hydroxylated α-Al2O3(0001) (15.3 bridging OH/nm²), Al atom (in C4H13AlN; bonded to 2 H and N, and to 2 O of the surface) of the adsorbed product of the step O-H* + AlH3(NEtMe2) → O-AlH2(NEtMe2)* + H2, surface coverage 0.73 nm⁻²
functional: PBEsol ΔSCF on r²SCAN+rVV10 geometries
remark: not checked against measurements; the product may have lower forms
core-level Al 2p3/2 binding-energy shift (relative to Al bonded to 3 H and N in gaseous AlH3(NEtMe2)): -1.16 eV